CSi (space group #216), Al_Si at the Si core of the 30° Shockley partial dislocation, Burgers vector 1/6⟨112⟩, line along ⟨110⟩, glide plane (111), core structure: glide set, with its core atoms paired along the line, one defect per 12.3 Å of line by HSE06 on r²SCAN geometries (remark: the same calculation in r2SCAN missed its lab check in Si) => binding energy to the dislocation (positive = attractive) at a Fermi level 0.77 eV above the VBM 1.68 eV, binding energy to the dislocation (positive = attractive) at a Fermi level 2.23 eV above the VBM 0.44 eV